formula & space group & theory & result \\
\hline
Sr4Au3Bi & No. 139 & r2SCAN & interband ε2 at 0.5 eV 17; interband ε2 at 0.75 eV 8.1; interband ε2 at 1 eV 8.2; interband ε2 at 1.25 eV 14; interband ε2 at 1.5 eV 12; interband ε2 at 2 eV 18 \\
Pd4Au3Sb & No. 139 & r2SCAN & interband ε2 at 0.5 eV 45; interband ε2 at 0.75 eV 50; interband ε2 at 1 eV 31; interband ε2 at 1.25 eV 28; interband ε2 at 1.5 eV 22; interband ε2 at 2 eV 17 \\
La3AuGa3Ge2 & No. 189 & r2SCAN & interband ε2 at 0.5 eV 72; interband ε2 at 0.75 eV 36; interband ε2 at 1 eV 28; interband ε2 at 1.25 eV 33; interband ε2 at 1.5 eV 32; interband ε2 at 2 eV 28 \\
Hf4RhGa & No. 97 & r2SCAN & interband ε2 at 3 eV 15; interband ε2 at 5 eV 7.1 \\
Ta6NbAl & No. 200 & r2SCAN & interband ε2 at 3 eV 16; interband ε2 at 5 eV 11 \\
Ca4AgCd3 & No. 166 & r2SCAN & interband ε2 at 0.5 eV 45; interband ε2 at 0.75 eV 9.9; interband ε2 at 1 eV 3.7; interband ε2 at 1.25 eV 2.5; interband ε2 at 1.5 eV 2.5; interband ε2 at 2 eV 4.2 \\
Ca4Sn5Ge2 & P2/m & r2SCAN & interband ε2 at 0.5 eV 88; interband ε2 at 0.75 eV 55; interband ε2 at 1 eV 39; interband ε2 at 1.25 eV 28; interband ε2 at 1.5 eV 23; interband ε2 at 2 eV 15 \\
LaYAsSe & No. 160 & r2SCAN+rVV10 & interband ε2 at 0.5 eV 5.0; interband ε2 at 0.75 eV 2.0; interband ε2 at 1 eV 0.89; interband ε2 at 1.25 eV 0.47; interband ε2 at 1.5 eV 0.40; interband ε2 at 2 eV 1.1 \\